First-principles data

amorphous Zr0.8Sc0.2O1.9 on 4H-SiC was studied in r2SCAN with hybrid band edges (remark: a learned potential made the glass), where its VBO (barrier for holes) equals 2.13 eV.